Simulation summary

We ran r2SCAN on Ca2YIn (space group P4mm) and found that its μ_0M_s is 0.016 T and its Fermi-level spin polarization is 4 %.